First-principles data

formula & symmetry & functional & remark & E$_{mix}$ (ref. WO$_3$ and MoO$_3$, both P4/ncc) [meV per atom] \\
\hline
Mo3WO12 & P4 & HSE06 hybrid DFT & doubtful: the cell and its end members may not have kept one structure & 4.027 \\
ordered Mo$_{0.25}$W$_{0.75}$O$_3$ & P4, tetragonal & B3PW91 & doubtful: it includes the strain energy of another functional's geometry & 4.141 \\